reaction of H2O2 with GeF2(OH)(SiH3) in water to give H2O and GeF2(OH)(OSiH3), un-ionized molecules at 1 M in pure water, without explicit solvation by PBE0-D3(BJ)/SMD//B3LYP-D4 (remark: checked against only a few measurements) -> Gibbs energy of reaction at 25 °C -397.9 kJ/mol
the aqueous reaction S(O)2(OH)(OOH) + SiH(OH)(GeH3)2 → H2SO4 + SiH(OH)(GeH3)(OGeH3), undissociated molecules at 1 mol/L in pure water, no explicit solvent by DLPNO-CCSD(T)/CBS//B3LYP-D4 plus ωB97M-V/SMD solvation (remark: checked against only a few measurements) -> Gibbs energy of reaction at 25 °C -481.6 kJ/mol